DFT results

C5FeO5 in C2/c, pressurized to 4.5 GPa by r2SCAN+D3(BJ) -> longest C–X distance (X = first-shell neighbor) 1.143 Å, volumetric strain -18.13 %
Ni4Al in I4/m by PET-OMat-S (machine-learned potential) -> E_form -0.32 eV/atom
Ge6H14O5 in C2, at 3 GPa by CHGNet 0.3.0+D3(BJ) (machine-learned potential) -> cell volume per atom 10.0 Å3/atom
SnTe2 in P-3m1 by rev-vdW-DF2 -> DOS within ~0.2 eV of EF 0.581 states/eV per atom, mean Fermi speed 9.082 10⁵ m/s